Simulation summary

crystal; space group; case; functional; result
TaNb2MoS8; Cm; Ta_Nb^{×} (site 2 of 2), 24-atom cell, chemical potentials of the pure elements; rVV10; defect formation enthalpy ΔHf 0.0 eV
Ba2Cd; I4/mmm; (110) face, thickness t = 17.8 Å; DFT (PBEsol); near-Fermi-level density of states (DOS, window half-width ≈ 0.2 eV) 1.112 states/eV per atom